DFT results

MoSi2, (101) film, about 12 Å thick, with Ge for the outermost Si
functional: PBEsol
work function: 4.9 eV

BaSr2Cu (space group R-3m), (11-20) surface, 10.9 Å film
functional: LDA
work function: 2.7 eV

Cu4Zn5 intermetallic (space group I4/mmm, No. 139), (100) facet, film 7.9 angstroms in thickness
functional: r2SCAN
work function: 4.1 eV

tungsten molybdenum rhenium selenide (WMo2ReSe8) (space group Pm, No. 6), two-dimensional structure, 1L
functional: HSE06+D3(BJ)
work function: 3.9 eV

Nb4NiP (space group P4/mcc), (101) surface, 7.7 Å film
functional: PBEsol
work function: 4.2 eV

Co3Ni (space group P63/mmc), (10-10) surface, 8.5 Å film
functional: HISS
remark: doubtful: the cells may be in different spin or electronic states, so their differences needn't come from the stated change
work function: 4.5 eV

titanium vanadium silicide (Ti2VSi3) (space group Amm2, No. 38), (010) facet, film 3.7 angstroms in thickness
functional: HSE06
work function: 4.7 eV

HgGaTeI, neutral Ga on the Te site (Ga_Te) in a sheet, calculated in a cell of 36 atoms
functional: PBEsol
remark: doubtful
work function: 4.9 eV